First-principles data

Compound; Symmetry; Case; Functional; Electron affinity (EA) [eV]; experimental value
rhombohedral MnCoLa2O6(10-11); -; half a layer of Co termination above O, from the bulk band edges; r2SCAN+U; 2.55; -
RuNiSrO6(11-1); C2; 1.5 O (out of 2 O) termination above Ru, from the bulk band edges; r2SCAN+U; 5.46; -
NiAgF3(130); Cmcm; Ag termination above F, from the bulk band edges; r2SCAN+U; 3.89; -
Sn6SiO8; P63mc; (11-20) surface, ending in 2 Sn over O, from the bulk band edges; r2SCAN; 3.40; -
chalcopyrite CuGaSe2; I-42d; (101) surface, ending in Se over Ga, Se and Ga, from the bulk band edges; r2SCAN; 4.55; CuGaSe2 (I-42d): electron affinity = 4 eV
SrCu2Se2O6Cl2(101); P2_1; CuCl termination above SeO, from the bulk band edges; r2SCAN; 5.08; -
InAuZr(100); F-43m; half a layer of Au termination above ZrIn, from the bulk band edges; r2SCAN; 4.05; -
E-type Gd2Si2O7(210); Pnma; O termination above O, from the bulk band edges; HSE06; 1.84; -